First-principles data

monoclinic fergusonite LuNbO₄, P at the O position (4-fold site), 6.25% P doping by AM05 → total spin moment per cell 1 μ_B, highest spin moment of any atom 0.528 μ_B
monoclinic Sc₆As₂S (110) [C2/m, no. 12], d_slab = 10.6 Å by LDA → vacuum work function 3.54 eV